Calculated properties

At the DFT (PBE) level, monoclinic CoNiRu2Si8 (P2/m) (at 1.5 GPa) shows a computed band gap of 0.00 eV.